| formula | symmetry | functional | result |
|---|---|---|---|
| S12TeY6 | R-3 | HSE06 | computed direct band gap 0.18 eV; computed band gap including spin-orbit coupling 0.16 eV; computed lowest direct energy gap with spin–orbit effects 0.16 eV |
| CeH2I4La | P-6m2 | r²SCAN+rVV10 | computed direct band gap 0.90 eV |
| C2CeLiN4 | P21/m | HSE06 | computed direct band gap 3.76 eV |
| BrI2Rb5S | Cmcm | r²SCAN+rVV10 | computed direct band gap 2.40 eV; computed band gap including spin-orbit coupling 2.35 eV |
| C2H10CrN2O4 | P212121 | r²SCAN+U+rVV10 | computed direct band gap 3.56 eV |
| C8H20Ga2O2 | P-1 | r²SCAN+rVV10 | computed direct band gap 5.03 eV |
| Mn2ZrWO8 | Cmmm | HSE06 | computed direct band gap 2.64 eV; computed band gap including spin-orbit coupling 2.64 eV |
| BiNiUO6 | P-3 | HSE06 | computed direct band gap 1.77 eV; computed band gap including spin-orbit coupling 1.37 eV |
| CF2O3RaZn | P63/m | HSE06 | computed direct band gap 6.85 eV; computed band gap including spin-orbit coupling 6.80 eV; computed lowest direct energy gap with spin–orbit effects 6.84 eV |
| Ge2O6SnZn | C2/c | HSE06 | computed direct band gap 3.43 eV; computed band gap including spin-orbit coupling 3.32 eV; computed lowest direct energy gap with spin–orbit effects 3.42 eV |
| AcMoO3 | Imma | HSE06 | computed direct band gap 3.12 eV |
| MgMnSe2 | P4/mmm | HSE06 | computed direct band gap 2.81 eV |